| Crystal | Symmetry | Functional | Remark | Formation energy referenced to the Cm phases of InGa2Al3P6 and InGa2Al3As6 [meV per atom] |
|---|---|---|---|---|
| InGa2Al3As4P2 | P1 | optB88-vdW | doubtful: it includes the strain energy of another functional's geometry | 4.096 |